α-cristobalite SiO2(101) surface with 4.9 single silanol groups per nm², band of the Si-O stretch of OH bonded to Ru and Si (mixed with the bend of CH bonded to two C and Ru; one mode per cell) at the reacting site before the step O-Ru(C5H5)* + H2O + H2O → O-Ru(OH)* + CpH + H2O (earlier: RuCp2 binds at O-H and loses Cp as CpH), 1.6 nm² cell
functional: rev-vdW-DF2
remark: such values missed their lab check in r2SCAN+rVV10
ω_harm: 836 cm⁻¹